{"compound": "IrRhV2", "space_group": "Amm2", "method": "DFT-r2SCAN", "electric field gradient V_zz at Ir [×10²¹ V/m²]": 6.68, "η of the EFG at Ir": 0.12, "absolute value of the nuclear quadrupole coupling constant of iridium [MHz]": 132, "position of the highest-frequency peak in the iridium NQR spectrum [MHz]": 66.1}
{"compound": "Ge2La2NNb2", "space_group": "I4/mmm", "method": "DFT-r2SCAN", "electric field gradient V_zz at Ge [×10²¹ V/m²]": -1.40, "η of the EFG at Ge": 0.00, "absolute value of the nuclear quadrupole coupling constant of germanium [MHz]": 6.64, "position of the highest-frequency peak in the germanium NQR spectrum [MHz]": 1.11}
{"compound": "Au2CaGe2", "space_group": "I4/mmm", "method": "DFT-r2SCAN", "electric field gradient V_zz at Au [×10²¹ V/m²]": -3.64, "η of the EFG at Au": 0.00}
{"compound": "Al3Au4Ca", "space_group": "P4/mmm", "method": "DFT-r2SCAN", "electric field gradient V_zz at Au [×10²¹ V/m²]": -6.68, "η of the EFG at Au": 0.14}